Calculated properties

Within r2SCAN with HSE06 band edges, Co on Ga's site in GaAl7N8 (space group Cm) (an ordered alloy) (remark: such peaks were too low in GaN; this method missed its lab check on levels) is found to have a free-to-bound emission peak (radiative electron capture, initial q = 0) of 2.22 eV.

Within DFT (r2SCAN), a W-on-Ta substitution in tantalum(V) nitride (space group Cmcm, no. 63) (Wyckoff position 8f, coordinated by 6 N at 2.09 Å on average) is found to have a number of unpaired electrons per defect of charge +1 of 0.0, a number of unpaired electrons per defect of charge 0 of 1 and a local magnetic moment on the W atom in charge state 0, within its PAW sphere of 0.49 Bohr magnetons.

the gas-phase reaction HfEt(NMe2)3 → Hf(NMe2)3 + Et was studied in PBE0-D3(BJ), where its Hf-C bond distance to the departing ligand in the reactant complex equals 2.243 Å, its total Mayer-Wiberg bond order to the leaving ligand equals 0.77, its relaxed force constant (1/compliance constant) of the scissile bond equals 174 N/m, its Bader fragment charge of the leaving ligand before dissociation equals -0.60 e and its electronic dissociation energy to frozen fragments equals 351 kJ/mol.

tetragonal (P42/nmc) ZrO2 with Al on 6.25% of the cation sites, Ga on 6.25% of the cation sites and compensating vacancies on 3.12% of the O sites (stress-free, one quasi-random Zr28Al2Ga2O62 cell) was studied in DFT-LDA (remark: the same calculation in r2SCAN+rVV10 missed its lab check; the tetragonal cell is distorted, and is tetragonal only on average), where its tr(ε^S)/3 (static, relative) equals 28.6, its minimum principal static dielectric constant (clamped, constant strain) equals 21.4, its intermediate principal static κ at fixed strain equals 29.0 and its largest eigenvalue of the static dielectric tensor at fixed strain equals 35.3.

Within HSE06 ΔSCF on r2SCAN geometries, an O atom (neighbours Ga at 1.96 Å (which has 4 O), In at 2.11 Å (5 O), In at 2.16 Å (5 O), In at 2.65 Å (6 O); 1.96 Å from the defect) at an O vacancy (charge +2; the missing O was bonded to 3 In and 1 Ga; nearest metals In at 2.2 Å, In at 2.3 Å, In at 2.4 Å, Ga at 2.4 Å and In at 3.1 Å) in amorphous oxide with a metal composition of In:Ga:Zn = 4:1:1 (remark: not checked against measurements; a learned potential made the glass; without the cell's charged background, about 0.2 eV higher per unit of positive charge) is found to have an O 1s binding energy relative to the average for oxygen in the defect-free film of 0.69 eV.

Within DFT (r2SCAN), an O atom (bonded to 1 In and 3 Zn; 3.35 Å from the defect) at interstitial H (charge +1; as a hydroxyl; nearest metals Zn at 2.3 Å, Zn at 2.6 Å, Zn at 2.6 Å, Zn at 2.7 Å and Ga at 2.8 Å) in amorphous InGaZnO4 (a-InGaZnO4) (remark: not checked against measurements; a learned potential made the glass; without the cell's charged background, about 0.2 eV higher per unit of positive charge; with the core hole its sign may differ) is found to have a ΔE_B(O 1s, initial state) with respect to the pristine-film O average of 0.28 eV and a ΔE_B(O 1s, initial state) with respect to the same site in the defect-free cell of 0.07 eV.

a single Ti atom adsorbed on the Se side of free-standing 2H Janus MoSSe monolayer was studied in r2SCAN+rVV10, where its stable defect charge q (E_F = midgap) equals 1 e.

Within r2SCAN+rVV10, wurtzite GaN with Y on 8.33% of the cation sites ((0001) film at +2% biaxial strain, one quasi-random Ga44Y4N48 cell) (remark: not checked against measurements) is found to have a c-axis longitudinal speed of sound under open-circuit conditions of 7.41 km/s.